Computed values

r²SCAN gives the (110) Y<sub>3</sub>Au<sub>2</sub>Zn surface [P4/mmm, no. 123] (7.5 Å slab) a work function φ of 3.44 eV.

PBEsol gives a film, in (110) orientation, of ScSbSe (around 11 Å in thickness, indices relative to the ordered structure's axes, outermost Sc exchanged for Al) a work function φ of 3.92 eV.

PBEsol gives a film, in (001) orientation, of BaNiSi (thickness t ≈ 8 Å (ordered-cell indices)) a work function φ of 4.04 eV.

r²SCAN predicts that the (001) Mn<sub>2</sub>Fe surface [C2/m, no. 12] (11.2 Å slab) has a work function φ of 4.90 eV.

LDA predicts that the (001) facet of clinocervantite (SbO<sub>2</sub>) (6.5 Å slab) has a work function φ of 5.20 eV.

r2SCAN+SOC gives the (10-10) La<sub>2</sub>Pd<sub>6</sub>Zn surface [P-3m1, no. 164] (9.9 Å slab) (remark: doubtful) a work function φ of 3.22 eV.

PBEsol predicts that the (10-10) Co<sub>2</sub>Pd surface [P-62m, no. 189] (3.9 Å slab) has a work function φ of 4.84 eV.

LDA gives the (110) B2 ScZn surface [Pm-3m, no. 221] (4.7 Å slab) a work function φ of 3.19 eV.

r²SCAN gives the (11-20) Ru<sub>2</sub>NiCu<sub>5</sub> surface [P3m1, no. 156] (3.9 Å slab) (remark: doubtful) a work function φ of 4.34 eV.

r²SCAN predicts that the (11-20) surface of Sc4Pt2CuZn [R-3m] (11.5 Å film) has a work function φ of 3.69 eV.

r²SCAN gives the (100) FePtPdNi surface [I-4m2, no. 119] (5.7 Å slab) a work function φ of 4.83 eV.

vdW-DF-cx predicts that the (001) surface of Mg3WN3 [Cmcm] (11.1 Å film) has a work function φ of 3.06 eV.

MS-PBEl predicts that the (100) surface of marcasite-type NiSe2 [Pnnm] (4.8 Å film) has a work function φ of 4.78 eV.

r2SCAN+SOC predicts that the (001) MgSc<sub>6</sub>Ir<sub>5</sub> surface [Immm, no. 71] (20.6 Å slab) has a work function φ of 3.75 eV.

SCAN+rVV10 gives the (100) Ba<sub>2</sub>IrO<sub>4</sub> surface [I4/mmm, no. 139] (6.0 Å slab) a work function φ of 3.28 eV.

SCAN+rVV10 predicts that the (001) MoAl<sub>2</sub> surface [Cmcm, no. 63] (7.3 Å slab) has a work function φ of 4.34 eV.

PBEsol predicts that the (11-20) HfTaNb surface [P3m1, no. 156] (7.0 Å slab) has a work function φ of 4.72 eV.

r²SCAN gives the (110) ZrTa<sub>2</sub>Nb<sub>3</sub> surface [P4/mmm, no. 123] (4.7 Å slab) a work function φ of 4.39 eV.

r²SCAN gives Br substituting for Se (next to 2 Ti and 1 Zr) in a sheet of HfZrTi2Se8 (1 in 32) a work function φ of 5.28 eV.

HSE12 gives the (001) Au<sub>8</sub>Sn surface [I4/mmm, no. 139] (4.1 Å slab) a work function φ of 4.96 eV.

PBEsol gives the (0001) surface of Co [P6/mmm] (3.2 Å film) a work function φ of 4.16 eV. In experiments on Co (P63/mmc), the work function is 5.2 eV (single crystal, (0001) face, angle-resolved photoemission).

r²SCAN gives a film, in (110) orientation, of RuCuZn<sub>2</sub> (around 8 angstroms thick, outermost copper swapped out for palladium) a work function φ of 4.78 eV.

r²SCAN predicts that the (110) Pt<sub>3</sub>Ni<sub>2</sub>Au surface [P4/mmm, no. 123] (5.8 Å slab) (remark: doubtful) has a work function φ of 5.36 eV.

HSEsol gives a film, in (010) orientation, of Au<sub>4</sub>CuGa (~11 Å thick ({001} of the parent tetragonal lattice), outermost Au replaced by Ag) (remark: doubtful) a work function φ of 4.35 eV.